Relaxed structures from a DFT study of the reaction Pt(CH3)3(Cp)* → Pt(CH3)3* + (Cp)* on Si-terminated PtSi(011) (axes b < a < c) precovered with 2.5 H per nm²

They can include metastable forms and reference structures, such as a clean host or a free molecule. Learned potentials proposed many of the starting structures, and made any amorphous part.

A slab (H4Pt48Si48), relaxed in rev-vdW-DF2 with the first 48 atoms held:
100
Lattice="13.2958 0 0 -5.9615 11.8844 0 0 0 27.5" pbc="T T F"
Si 6.135 1.099 6
Si 12.101 1.52 6
Si 1.321 4.07 6
Si 7.286 4.491 6
Si -3.494 7.041 6
Si 2.472 7.462 6
Si 4.988 10.012 6
Si -2.342 10.433 6
Pt 3.877 0.831 6.859
Pt 8.06 2.352 6.859
Pt -0.938 3.802 6.859
Pt 3.245 5.323 6.859
Pt 7.544 6.773 6.859
Pt -1.569 8.294 6.859
Pt 2.729 9.744 6.859
Pt 6.912 11.265 6.859
Pt 10.164 0.376 7.21
Pt 1.167 1.826 7.21
Pt 5.35 3.347 7.21
Pt 9.648 4.797 7.21
Pt 0.535 6.318 7.21
Pt 4.834 7.768 7.21
Pt -4.279 9.289 7.21
Pt 0.019 10.739 7.21
Si 7.906 0.108 8.069
Si 10.422 2.658 8.069
Si 3.091 3.079 8.069
Si 5.607 5.629 8.069
Si -1.723 6.051 8.069
Si 0.793 8.601 8.069
Si 6.758 9.022 8.069
Si -4.021 11.572 8.069
Si 4.608 0.151 9.099
Si 7.124 2.701 9.099
Si -0.206 3.122 9.099
Si 2.31 5.672 9.099
Si 8.275 6.093 9.099
Si -2.505 8.643 9.099
Si 3.461 9.065 9.099
Si 5.977 11.615 9.099
Pt 0.567 0.984 9.958
Pt 4.866 2.433 9.958
Pt 9.049 3.955 9.958
Pt 0.051 5.405 9.958
Pt 4.234 6.926 9.958
Pt 8.533 8.376 9.958
Pt -0.58 9.897 9.958
Pt 3.719 11.347 9.958
Pt 6.948 0.471 10.262
Pt 11.169 1.966 10.259
Pt 2.136 3.438 10.259
Pt 6.369 4.932 10.267
Pt -2.691 6.42 10.263
Pt 1.546 7.911 10.263
Pt 5.796 9.387 10.268
Pt -3.258 10.87 10.265
Si 2.857 1.296 11.109
Si 8.937 1.637 11.12
Si -1.985 4.273 11.092
Si 4.134 4.601 11.098
Si 6.528 7.238 11.08
Si -0.696 7.593 11.11
Si 1.694 10.215 11.125
Si 7.793 10.561 11.074
Si -0.435 1.196 12.289
Si 5.517 1.657 12.296
Si 8.048 4.177 12.287
Si 0.702 4.61 12.284
Si 3.235 7.158 12.306
Si 9.204 7.574 12.308
Si -1.593 10.145 12.283
Si 4.373 10.535 12.276
Pt 10.535 0.959 13.028
Pt 1.526 2.414 13.032
Pt 0.897 6.916 13.032
Pt 5.226 8.34 13.047
Pt 0.384 11.351 13.037
Pt 5.709 3.952 13.093
Pt 10.027 5.382 13.094
Pt -3.927 9.884 13.054
Pt 3.568 0.431 13.206
Pt 7.825 1.898 13.202
Pt -1.254 3.382 13.163
Pt 3.013 4.851 13.167
Pt 7.255 6.358 13.162
Pt -1.792 7.861 13.212
Pt 2.425 9.329 13.205
Pt 6.686 10.791 13.156
Si 1.299 0.151 14.113
Si 3.805 2.707 14.145
Si -1.01 5.697 14.103
Si 4.98 6.111 14.113
Si 7.476 8.657 14.124
Si 0.14 9.087 14.146
Si 9.772 3.121 14.151
Si 2.659 11.628 14.162
H 1.012 0.329 15.57
H -0.732 5.507 15.56
H 4.663 6.258 15.568
H 7.742 8.466 15.585
